With DFT (r2SCAN), we obtain for hexagonal Pd2TiIn (space group P6_3/mmc, No. 194) a ρλ figure of merit along the worst transport axis of 42.2 ×10⁻¹⁶ Ω m². Calculations on orthorhombic La2Rh3 (space group Fdd2, No. 43) with DFT (r2SCAN) yield a ρλ figure of merit along the worst transport axis of 35.9 ×10⁻¹⁶ Ω m².